Calculated properties

Formula, Space group, Case, Functional, Remark, Result
CoTi, -, "(001)-oriented film, about 8 Å thick", BEEF-vdW, -, electronic density of states near the Fermi level (within about 0.2 eV) 0.909 states/eV per atom
Cr3Ge2V3, No. 155, "(10-10) facet, 5.6 Å film", r2SCAN, doubtful, electronic density of states near the Fermi level (within about 0.2 eV) 0.660 states/eV per atom; spin polarization ratio near the Fermi energy -11.15 %; largest local magnetic moment (spin contribution) 3.368 μB
Ni2P3Ti4, No. 38, "(010) facet, 21.4 Å film", r2SCAN, -, electronic density of states near the Fermi level (within about 0.2 eV) 0.560 states/eV per atom
CrCo, Pmma, "(001) surface, 17.2 Å film", PBEsol, -, electronic density of states near the Fermi level (within about 0.2 eV) 1.124 states/eV per atom